First-principles data

| compound | system | method | remark | result |
|---|---|---|---|---|
| gaseous acnac | name: the neutral radical of the 4-methylamino-3-penten-2-onato ligand | ωB97X-D3(BJ) | - | Hirshfeld spin on the CH unit 0.49; Hirshfeld spin density on O 0.17 |
| Mo_Nb defect at the (11-20) 180° domain wall in R3c LiNbO3 | Y-type wall, q = +1, defect at (0.5, 0.5, 0.5) in the rhombohedral cell of the paraelectric parent, 82 Å² of wall per defect | r2SCAN on r2SCAN+rVV10 geometries | not checked against measurements | domain-wall propagation barrier in the absence of the defect, at equal wall area 0.214 eV |
| gaseous MoCp(CO)⁻ | quintet, anion of: carbonyl(cyclopentadienyl)molybdenum | B2GP-PLYP-D3(BJ)//ωB97X-D3(BJ) | the singlet is spin-contaminated, so the true gap may differ much; a ground state's spin is unsure | electronic energy of the singlet state with respect to the quintet state -0.10 eV |
| zinc blende boron nitride | H in an interstitial position, charge -1, C3v symmetry, local vibrational mode: the highest of 2, mainly a stretch of B-H | HSE06 at r2SCAN's lattice | rough, as the stretch pulls hard on its neighbours | ν_harm 2705 1/cm |